DFT results

Calculations on a neutral oxygen-site vacancy (site 4 of 7) in monoclinic Zn4Cd2MgO7 in Cm (42-atom cell, from the pure elements) with BEEF-vdW (remark: doubtful: it includes the strain energy of another functional's geometry) yield a formation enthalpy of 3.63 eV. With HSE06, we obtain for a monoclinic ScYO4(010) slab in Cm (3.5 Å film) a calculated min. direct gap of 4.279 eV. Calculations on substitutional phosphorus on the tin site in cubic SnCa2 in Fm-3m (1 in 8) with PBEsol (remark: doubtful: the moment doesn't fit the electron count, so bands are partly filled on this k-mesh) yield a net μ_spin per cell of 0.745 μ_B and a largest single-site spin moment (m_max) of 0.020 μ_B. With sX-LDA, we obtain for the (110) surface of Rb2PdCl3I in Amm2 (10.3 Å film) a calculated band gap Eg of 2.15 eV. Calculations on a cubic MnCrV2(110) slab in Fm-3m (8.1 Å film) with vdW-DF2 yield a workfunction of 4.96 eV. With HISS+SOC, we obtain for the (100) surface of La2OSe2 in Cmc21 (4.2 Å film) a calculated band gap Eg of 3.88 eV. Calculations on monoclinic Al2Li2Se3S in C2 with PBEsol yield a cell volume per atom of 22.2 A^3/atom. Calculations on tetragonal AgNa2AsS4 in I-4 with PBEsol yield an incompressibility of 31 GPa. Calculations on a neutral O vacancy (site 2 of 3) in Ta2O5 in Cmmm (28-atom cell, Ta-rich) with PBEsol yield a formation enthalpy of 1.91 eV. Calculations on rhombohedral Ge2MnSe4 in R-3m with r2SCAN+rVV10 (remark: doubtful: two programs disagree under rVV10) yield a spin polarization near the Fermi level of 42.44 %. Calculations on substitutional gallium on the zinc site in tetragonal Zn2CdO3 in I-4m2 (1 in 10) with r2SCAN yield a unit cell dimension a of 3.309 Å, a cell parameter along the c axis of 14.44 Å, a mean dopant–neighbour distance over the 4 closest atoms of 1.873 Å and a change in average atomic volume of 0.303 %. Calculations on substitutional silver on the manganese site in monoclinic TiMnNa2S4 in P2/m (1 in 4) with LDA yield an electronic DOS in a window of about ±0.4 eV centered on the Fermi energy of 0.349 states/eV per atom, a spin polarization near the Fermi level of 12.87 %, a net μ_spin per cell of 4.591 μ_B and a largest single-site spin moment (m_max) of 4.372 μ_B. With HSE06, we obtain for Cu substituting for Ag (site 2 of 2) in BaAg2SnS3Se in P1 (1 in 8) a substitution energy E_sub of -0.12 eV. With PET-OMat-S (machine-learned potential), we obtain for Y3NpSb4 in Pm-3m an arithmetic mean of the Voigt and Reuss shear moduli of 31.19 GPa, a Hill-averaged Young's modulus of 79.02 GPa, a max. Γ phonon freq. (computed cell) of 158.2 cm⁻¹, a formation energy referenced to the Fm-3m phases of NpSb and YSb of 3.604 meV/atom, a Poisson's ratio νH in the Hill approximation of 0.267 and an aggregate compressional wave velocity VP of 3.791 km/s. Calculations on Br substituting for S (next to 2 Cr and 1 Sb) in CrSbS3 in Pnma (1 in 24) with LDA (remark: doubtful: the moment doesn't fit the electron count, so bands are partly filled on this k-mesh) yield a net μ_spin per cell of 24.53 μ_B and a largest single-site spin moment (m_max) of 3.257 μ_B. Calculations on substitutional indium on the tin site (site 2 of 4) in trigonal Sn4Pb2Se5Te in P3m1 (1 in 12) with LDA (remark: doubtful: the moment doesn't fit the electron count, so bands are partly filled on this k-mesh) yield a net μ_spin per cell of 0.556 μ_B and a largest single-site spin moment (m_max) of 0.090 μ_B. With PBEsol, we obtain for ScTaRuIr in F-43m an electronic DOS in a window of about ±0.4 eV centered on the Fermi energy of 0.818 states/eV per atom. With PBEsol, we obtain for Sn substituting for Bi in La2AsBi in R-3m (1 in 7) a substitution energy E_sub of 1.06 eV. With PBEsol+D3(BJ), we obtain for substitutional germanium on the antimony site in monoclinic La3SbO3 in C2/m (25% Ge) (remark: doubtful) a net μ_spin per cell of 0.000 μ_B and a largest single-site spin moment (m_max) of 0.000 μ_B. Calculations on a neutral molybdenum-on-tungsten antisite (next to 12 Co, 1 Nb and 3 W) in trigonal Co8MoW2Nb in P3m1 (36-atom cell, from the pure elements) with PBEsol yield a formation enthalpy of 0.06 eV. Calculations on a neutral indium-on-lanthanum antisite (10-fold site) in rhombohedral InZn2La4 in R-3m (28-atom cell, from the pure elements) with PBEsol yield a formation enthalpy of 0.09 eV. With HSEsol, we obtain for the (001) surface of La2PdAs in Cmcm (6.5 Å film) a calculated band gap Eg of 0.00 eV. Calculations on a tetragonal NiMgSi(100) slab in P4/nmm (9.6 Å film) with PBEsol yield a surface energy γ of 1.40 J m-2. With PBEsol, we obtain for an orthorhombic Cu5Au6Ni(001) slab in Immm (6.0 Å film) a workfunction of 5.06 eV. Calculations on a hexagonal Ti3Zr3Ge2Si(10-10) slab in P-62m (12.1 Å film) with HSE06 (remark: doubtful: it includes the strain energy of another functional's geometry) yield a surface energy γ of 2.33 J m-2. With HSEsol, we obtain for a rhombohedral Al3InP3Sb(11-20) slab in R3m (6.1 Å film) an IP of 5.55 eV. With PBEsol, we obtain for hexagonal GaNiV in P-6m2 (remark: without LO-TO splitting) a highest phonon wavenumber at q = 0 (without LO–TO splitting) of 296 cm⁻¹. Calculations on a monoclinic ZnCd2PbSe4(010) slab in Cm (8.5 Å film) with PET-MAD-S 1.6 (machine-learned potential) yield a surface energy γ of 0.22 J m-2. With r2SCAN+D3(BJ), we obtain for substitutional phosphorus on the sulfur site (next to 2 Sn and 1 Ti) in monoclinic Sn2TiZrS8 in P2/m (1 in 16) a unit cell dimension a of 6.408 Å, a lattice constant b of 3.610 Å, a cell parameter along the c axis of 11.45 Å, a mean dopant–neighbour distance over the 3 closest atoms of 2.542 Å and a change in average atomic volume of -0.526 %. Calculations on Ti2TaGe2 in P4/mbm with r2SCAN yield an electronic DOS in a window of about ±0.4 eV centered on the Fermi energy of 0.457 states/eV per atom. Calculations on a neutral indium-site vacancy (site 2 of 3) in monoclinic AlIn5P6 in C2 (36-atom cell) with HSE06 yield a calculated largest gap near EF of 1.552 eV and a calculated energy of the lowest unoccupied state relative to the highest occupied state of 0.000 eV. Calculations on substitutional molybdenum on the hafnium site (site 4 of 4) in rhombohedral Ti3Hf4CN6 in R3m (25% Mo) with SG4 yield an electronic DOS in a window of about ±0.4 eV centered on the Fermi energy of 0.415 states/eV per atom.